Simulation summary

Compound	Space group	Case	Theory	Remark	Result	lab value
orthorhombic Sc2PCl	Fmmm	under an applied pressure of 6 GPa	PBEsol	-	near-Fermi-level density of states (DOS, window half-width ≈ 0.2 eV) 0.571 states/eV per atom	-
monoclinic Co-Au-Cu compound CoAu2Cu	C2/m	biaxially strained by +2% in the (100) plane	revPBE	-	net spin moment 0.43 Bohr magnetons per atom	-
AuGaSSe	-	ultrathin sheet	PBEsol	-	calculated energy band gap 0.00 eV	-
ZrTi2Zn2Sn2	Fmmm	-	r2SCAN	doubtful: the average over energy may be far from the value at the Fermi level itself, and can even change the other way	near-Fermi-level density of states (DOS, window half-width ≈ 0.2 eV) 0.648 states/eV per atom	-
orthorhombic hafnium zirconium niobium selenide HfZr2NbSe8	Pmm2	-	SCAN	doubtful: it includes the strain energy of another functional's geometry	formation energy -1.00 eV/atom	-
monoclinic titanium ruthenium cobalt silicide TiRuCo2Si8	P2/m	under an applied pressure of 4 GPa	r2SCAN	-	unit-cell edge length a 6.146 Å; cell length b 3.686 Å; c-axis length 7.530 Å; mass density 4.956 g/cm³; ⟨d_NN⟩ 2.297 Å	-
PdTe2	Pa-3	at 2 GPa	PBE	without LO-TO splitting	highest Γ-point phonon frequency 163 cm⁻¹	-
monoclinic MgAlSe2I	P2/m	-	PBEsol	-	conduction-band effective mass 0.16 m₀	-
hexagonal HfSiC2	P6_3mc	-	PBEsol	doubtful	ε_s 19.0	-
2H-WSSe	P63mc	+3% shear strain between [1-100] and [11-20]	PBE+D3(BJ)	-	ε_s 12.6	-
molybdenum sulfide MoS2	-	ultrathin sheet, uniaxial strain of +0.8% in the sheet plane, transverse to the shortest primitive vector	HSE06@PBE	-	calculated minimum direct band gap 2.345 eV	-
monoclinic SnSiGeO6	P2	-	PBE	-	mean bond length between the Sn site and its 4 nearest neighbours 1.947 Å	-
NaAuCl2	P3m1	-	PBEsol0	-	calculated minimum direct band gap 2.225 eV	-
tetragonal barium mercury arsenide BaHg2As2	I4/mmm	[110] axis strained uniaxially by -1.2%	PET-OMAD-S (machine-learned potential)	-	E_strained − E_unstrained 0.454 meV atom⁻¹; applied uniaxial stress (σ > 0 for tension) -0.496 GPa	-
tetragonal MoGeSi	I4mm	biaxially strained by +3% in the (001) plane	r2SCAN	-	calculated energy band gap 0.00 eV	-
tetragonal Ni-Ag-Zn compound Ni4AgZn5	P4/mmm	[110] axis strained uniaxially by +1.5%	PBE	-	near-Fermi-level density of states (DOS, window half-width ≈ 0.2 eV) 0.370 states/eV per atom; E_strained − E_unstrained 0.796 meV atom⁻¹; applied uniaxial stress (σ > 0 for tension) 1.412 GPa	-
TiMoTe4	P-6m2	+2% uniaxial strain along [1-100]	LDA	-	calculated energy band gap 0.00 eV	-
Ba3ZrSn2O9	P4/mmm	at 6 GPa	HSE06@PBE	-	calculated energy band gap 3.59 eV	-
hafnium tin selenide HfSnSe4	-	ultrathin sheet, biaxial in-plane strain ε = +1%	r2SCAN	-	E_vac − E_F 6.16 eV	-
tetragonal tin lead oxide SnPb3O4	I4mm	biaxially strained by +2.4% in the (001) plane	rev-vdW-DF2	-	calculated energy band gap 1.08 eV	-
2H-SiC	P63mc	-	PBE+D3(BJ)	-	lowest zone-center optical phonon frequency (negative if imaginary) 262.1 cm⁻¹	-
diamond (C)	-	under an applied pressure of 4 GPa	LDA	-	conduction-band effective mass 0.40 m₀	C (diamond, Fd-3m) at ambient pressure: electron mass = 0.386 m_e (single crystal, conductivity, time-resolved cyclotron resonance)
tetragonal ordered Al0.2Sc0.8N	I4/m	-	PET-OMat-S (machine-learned potential)	without LO-TO splitting	highest Γ-point phonon frequency 584 cm⁻¹	-
orthorhombic gold silver antimonide Au2AgSb	Amm2	-	PBE	doubtful	near-Fermi-level density of states (DOS, window half-width ≈ 0.2 eV) 0.318 states/eV per atom	-